PBEsol (partly with r²SCAN force constants) + T-matrix and Boltzmann transport run on aluminium nitride, cobalt-on-aluminum substitution, q = +1, S = 5/2, without phonon–carrier scattering, n_def = 1×10²⁰ cm⁻³ (remark: the same calculation in r2SCAN missed its lab check on dopants that give free carriers; the defect's scattering is probably a little low; leaves out scattering by the defect's spin or reorientation) finished: mean defect-induced phonon scattering rate at 2 THz = 0.38 ns⁻¹, mean defect-induced phonon scattering rate at 3 THz = 2.3 ns⁻¹, mean defect-induced phonon scattering rate at 4 THz = 11 ns⁻¹, mean defect-induced phonon scattering rate at 6 THz = 140 ns⁻¹, mean defect-induced phonon scattering rate at 8 THz = 88 ns⁻¹, mean defect-induced phonon scattering rate at 12 THz = 100 ns⁻¹